First-principles data

[r²SCAN] Cs₂KSc(BO₃)₂ in P2₁: density = 3.53 g/cm³, ΔE vs. competing phases = -23 meV atom⁻¹, cohesion energy = 5.63 eV per atom
[an optimally tuned hybrid (PBE-based)] In₂Ga₄O₉ in P3̄c1: tuned short-range exact-exchange admixture = 24.4 %, ⟨r²⟩ − ⟨r⟩² of the Wannier function used for tuning = 1.36 Å²
[G₀W₀@r2SCAN] CaIn3N4 in P-43m: quasiparticle band narrowing at the Fermi energy (G₀W₀ on top of r²SCAN) = -3 %, occupied quasiparticle bandwidth from one-shot GW on r2SCAN = 5.64 eV, G0W0 quasiparticle weight at the Fermi level (r2SCAN starting point) = 0.53
[HSE] TmGaF₆ in Fm3̄m (remark: 4f levels left out): calculated bandgap = 8.9 eV
[r2SCAN+rVV10] LuB in P6/mmm: formation energy from the elements = -0.5 eV per atom
[a thermal average over PBEsol's bands (fitted to HSE06's, with spin-orbit coupling)] MoO3 in R3c, carriers: holes: hole conductivity effective mass (HSE06 bands) = 3.709 m₀
[r²SCAN] CaBe₃TeO₇ in P6₃mc: electronic dielectric permittivity εel (r2SCAN meta-GGA) = 3.53
[r²SCAN] columbite-type magnesium niobate, (310) surface: surface formation energy = 1.2 J m⁻²
[r²SCAN] LaOSe in Cmce, (310) surface: surface formation energy = 0.7 J m⁻²
[r²SCAN] LiAlO₂ (lithium aluminate) in I4₁/amd: electronic dielectric constant = 3.00, lowest optical phonon frequency = 187 cm-1, highest Γ-point phonon frequency including LO–TO splitting = 860 cm-1, reciprocal effective permittivity for polarons (1/ε∞ − 1/ε0) = 0.264
[r²SCAN] W₃O₈ in Cmmm: volume per atom = 13 Å^3/atom
[derived from harmonic phonons (r2SCAN+U, with PBEsol+U's Born charges)] Li₃UF₆ in Cmcm: harmonic volumetric phonon heat capacity ρc_v at 298 K calculated with r²SCAN+U = 3.28 MJ/(m³·K)